Computed values

With TASK, we obtain for a neutral missing Sn atom (V_{Sn}) in SnAgBaNaS₄ (I4̄) (32-atom simulation cell) a M_tot per cell of 3.997 μ_B and a largest on-site spin moment of 0.316 μ_B.
Calculations on CuCaF₅ (P1̄) with HSE03 (remark: not the ground state) yield a largest on-site spin moment of 1.337 μ_B.
With hybrid DFT (HSE06), we obtain for Ni₅CoRh₄ (C2/m) a total magnetic moment per atom of 1.13 μ_B/atom.
With DFT (PBEsol), we obtain for a Cu-for-Ge substitution (Cu_{Ge}) in GaMnGe (P4/nmm) (on 1 of 8 sublattice sites) an a-axis lattice constant of 3.838 angstrom, a unit-cell edge length c of 5.834 angstrom, an average of the 9 shortest interatomic distances from the doping site of 2.529 angstrom and a per-atom volume change ΔV/V_0 of -0.722 %.
With BEEF-vdW, we obtain for a Br-for-Te substitution (Br_{Te}) in AuIr₂Te₄ (Fd3̄m) (on 1 of 32 sublattice sites) a density of states within about 0.4 eV of the Fermi energy of 0.366 states/eV per atom.
With HSE12s, we obtain for a neutral Ta vacancy in Zr5TaSb2 (C2/c) (32-atom cell) a density of states within about 0.4 eV of the Fermi energy of 0.765 states/eV per atom.
Calculations on a Nb-for-Zr substitution (Nb_{Zr}) in Ir₂Zr (I4₁/amd) (on 1 of 8 sublattice sites) with hybrid DFT (HSE06) yield a density of states within about 0.4 eV of the Fermi energy of 0.403 states/eV per atom.
With DFT (r2SCAN), we obtain for a (100) slab of CoRuSc₆ (I4/mmm) (4.4 Å slab) a density of states within about 0.2 eV of the Fermi energy of 0.874 states/eV per atom, a spin polarization around the Fermi energy of -4.81 % and a largest on-site spin moment of 1.292 μ_B.